- amorphous InGaZnO4 (cooled at 270 K/ps), O atom (bonded to 2 In, 1 Ga and 1 Zn; 3.64 Å from the defect) (the lower in coupling of 2 such) at interstitial H (charge -1; as a hydroxyl; nearest metals Zn at 2.5 Å, Ga at 2.8 Å, In at 2.9 Å, Zn at 3.0 Å and Ga at 3.1 Å): HSE06 on r2SCAN geometries (remark: such values missed their lab check; a learned potential made the glass; metals trap two of the electrons, and in HSE06 such forms are almost never as stable as charge +1; includes a lasting rearrangement of the glass) quadrupole coupling C_Q of ¹⁷O 2.43 MHz